Computed values

## calcium-doped HfO2, monoclinic P21/c polymorph, 3.12% cation-site substitution, 1.56% of O sites vacant as compensation, Hf31CaO63 SQS supercell, one configuration, matched to the polar phase's (111) plane at +3% biaxial strain, own lowest-energy orientation
r²SCAN results
remark: not checked against measurements
average clamped static dielectric constant: 18.7
out-of-plane static dielectric constant (constant strain, long axis ~55° and twofold axis ~55° from the film normal, normal inside the obtuse angle): 19.2
direction-averaged optical permittivity: 4.59
smallest principal component of the clamped static dielectric tensor: 15.2
intermediate principal value of the clamped static dielectric tensor: 19.6
ε_max^S (static, largest principal value): 21.2

## 6.25 cat.% Si-doped tetragonal Hf0.5Zr0.5O2 (P42/nmc) with 1.56% uncompensated O vacancies per O site, cell and ions relaxed to zero stress, single Hf15Zr15Si2O63 SQS cell
HSE06 results
remark: the same calculation in r2SCAN+rVV10 missed its lab check; the tetragonal cell is distorted, and is tetragonal only on average; the cell is held, and may deform if free
average clamped static dielectric constant: 45.0
smallest principal component of the clamped static dielectric tensor: 19.4
intermediate principal value of the clamped static dielectric tensor: 41.1
ε_max^S (static, largest principal value): 74.7

## tetragonal (P42/nmc) ZrO2 with Gd on 6.25% of the cation sites and compensating vacancies on 1.56% of the O sites, clamped to the polar phase's (001) plane at -1% biaxial strain, in its own lowest orientation, one quasi-random Zr30Gd2O63 cell
LDA results
remark: the same calculation in r2SCAN+rVV10 missed its lab check
average clamped static dielectric constant: 36.2
clamped out-of-plane static dielectric constant with the c axis lying in the film plane: 43.4
smallest principal component of the clamped static dielectric tensor: 22.6
intermediate principal value of the clamped static dielectric tensor: 40.7
ε_max^S (static, largest principal value): 45.4

## aluminum-doped Hf0.5Zr0.5O2, monoclinic P21/c polymorph, 6.25% cation-site substitution, 1.56% of O sites vacant as compensation, Hf15Zr15Al2O63 SQS supercell, one configuration, matched to the polar phase's (001) plane at -1% biaxial strain, own lowest-energy orientation
r²SCAN results
remark: not checked against measurements
average clamped static dielectric constant: 18.1
static permittivity normal to the film at fixed strain, with its long axis along the film's normal and its twofold axis in the film's plane: 15.7
direction-averaged optical permittivity: 4.62
smallest principal component of the clamped static dielectric tensor: 15.2
intermediate principal value of the clamped static dielectric tensor: 19.0
ε_max^S (static, largest principal value): 20.1

## P42/nmc tetragonal HfO2 containing 12.5% cerium on the metal sites, Hf28Ce4O64 SQS supercell, one configuration, matched to the polar phase's (111) plane at 0% biaxial strain, own lowest-energy orientation
PBEsol results
remark: the same calculation in r2SCAN+rVV10 missed its lab check; the tetragonal cell is distorted, and is tetragonal only on average
average clamped static dielectric constant: 28.4
static relative permittivity perpendicular to the film plane, strain held fixed, 4-fold axis inclined about 55° to the normal: 28.5
smallest principal component of the clamped static dielectric tensor: 25.3
intermediate principal value of the clamped static dielectric tensor: 28.2
ε_max^S (static, largest principal value): 31.6

## La,Ce-codoped m-ZrO2 (P21/c), 12.5% La and 6.25% Ce per cation site, compensating V_O on 3.12% of O sites, cell and ions relaxed to zero stress, single Zr26La4Ce2O62 SQS cell
PBEsol results
average clamped static dielectric constant: 22.8
smallest principal component of the clamped static dielectric tensor: 19.9
intermediate principal value of the clamped static dielectric tensor: 23.2
ε_max^S (static, largest principal value): 25.4

## perovskite CaTiO3 with 1 N for O and 1 F for O in 8 formula units, lowest arrangement found, stress-free, space group P1, pseudocubic axes a ≤ b ≤ c, single domain at 0 K and fixed strain
LDA results
remark: the same calculation in r2SCAN+rVV10 missed its lab check; functionals disagree on how polar it is; r2SCAN+rVV10 overestimates undoped CaTiO3's permittivity
⟨εs⟩: 202
εs along a: 92.9
b-axis static k value: 116
zero-frequency relative permittivity for E ∥ c: 396

## Fe-doped polar orthorhombic ZrO2 (Pca2₁) with Fe on 12.5% of cation sites and charge-compensating vacancies on 3.12% of O sites, cell and ions relaxed to zero stress, single Zr28Fe4O62 SQS cell
r²SCAN+rVV10 results
average clamped static dielectric constant: 27.9
static relative permittivity εr along the long axis a at constant strain: 22.1
static dielectric tensor component ε22 at constant strain: 27.8
static dielectric constant along the polar c axis at fixed strain: 33.7

## Mg-doped polar orthorhombic Hf0.5Zr0.5O2 (Pca2₁) with Mg on 3.12% of cation sites and charge-compensating vacancies on 1.56% of O sites, (001) layer biaxially strained by +2%, one Zr16Hf15MgO63 quasirandom cell, no configurational averaging
LDA results
remark: not checked against measurements
average clamped static dielectric constant: 24.7
low-frequency dielectric constant along the growth direction at constant strain: 25.1
direction-averaged optical permittivity: 5.25
static relative permittivity εr along the long axis a at constant strain: 21.2
static dielectric tensor component ε22 at constant strain: 27.6
static dielectric constant along the polar c axis at fixed strain: 25.1

## Sc-doped polar orthorhombic (Pca2_1) HfO2 with Sc on 6.25% of cation sites, compensating vacancies on 1.56% and uncompensated vacancies on 1.56% of the O sites, cell and ions relaxed to zero stress, single Hf30Sc2O62 SQS cell
LDA results
remark: not checked against measurements
average clamped static dielectric constant: 21.2
direction-averaged optical permittivity: 5.35
static relative permittivity εr along the long axis a at constant strain: 18.9
static dielectric tensor component ε22 at constant strain: 23.0
static dielectric constant along the polar c axis at fixed strain: 21.7

## La-doped polar orthorhombic Hf0.5Zr0.5O2 (Pca2₁) with La on 12.5% of cation sites and charge-compensating vacancies on 3.12% of O sites, (001) layer biaxially strained by 0%, one Hf14Zr14La4O62 quasirandom cell, no configurational averaging
r²SCAN results
remark: not checked against measurements
average clamped static dielectric constant: 27.4
low-frequency dielectric constant along the growth direction at constant strain: 31.5
direction-averaged optical permittivity: 4.77
static relative permittivity εr along the long axis a at constant strain: 24.2
static dielectric tensor component ε22 at constant strain: 26.6
static dielectric constant along the polar c axis at fixed strain: 31.5

## monoclinic (P21/c) ZrO2 with Sc on 9.38% of the cation sites and V on 9.38% of the cation sites, stress-free, one quasi-random Zr26Sc3V3O64 cell
HSE06 results
average clamped static dielectric constant: 22.1
smallest principal component of the clamped static dielectric tensor: 16.7
intermediate principal value of the clamped static dielectric tensor: 22.9
ε_max^S (static, largest principal value): 26.6

## O-deficient monoclinic ZrO2 (P21/c) with 1.56% of O sites vacant and uncompensated, pseudomorphic to the polar phase's (111) plane biaxially strained by +2%, adopting its own minimum-energy orientation, Zr32O63 cell
r²SCAN results
remark: not checked against measurements
average clamped static dielectric constant: 21.7
out-of-plane static dielectric constant (constant strain, long axis ~55° and twofold axis ~55° from the film normal, normal inside the obtuse angle): 22.5
direction-averaged optical permittivity: 5.22
smallest principal component of the clamped static dielectric tensor: 18.0
intermediate principal value of the clamped static dielectric tensor: 23.3
ε_max^S (static, largest principal value): 23.9

## monoclinic (P21/c) Hf0.5Zr0.5O2 with Al on 12.5% of the cation sites and Nb on 12.5% of the cation sites, stress-free, one quasi-random Hf12Zr12Al4Nb4O64 cell
LDA results
average clamped static dielectric constant: 19.7
smallest principal component of the clamped static dielectric tensor: 16.3
intermediate principal value of the clamped static dielectric tensor: 20.7
ε_max^S (static, largest principal value): 22.2

## Zr-doped anatase TiO2 (5 Zr replacing Ti per 8 f.u.), P2, one SQS relaxed to σij = 0, ideal anatase frame with a ≤ b, single domain, 0 K, constant strain
r²SCAN+rVV10 with PBEsol's Born charges and ε∞ results
remark: this method missed its lab check
⟨εs⟩: 24.4
εs along a: 27.3
b-axis static k value: 27.3
zero-frequency relative permittivity for E ∥ c: 18.4

## Pca2₁ ZrO2 with Ca on 3.12% and Ta on 6.25% of the cation sites, cell and ions relaxed to zero stress, single Zr29Ta2CaO64 SQS cell
LDA results
average clamped static dielectric constant: 24.7
static relative permittivity εr along the long axis a at constant strain: 21.6
static dielectric tensor component ε22 at constant strain: 27.2
static dielectric constant along the polar c axis at fixed strain: 25.4